Computed values

- tetragonal (P42/nmc) HfO2, clamped to the polar phase's (011) plane at +2% biaxial strain, in its own lowest orientation: r2SCAN+rVV10 (remark: the tetragonal cell is distorted, and is tetragonal only on average) volume/cation 33.77 Å^3, half the trace of the in-plane stress tensor (tensile positive) 3.1 GPa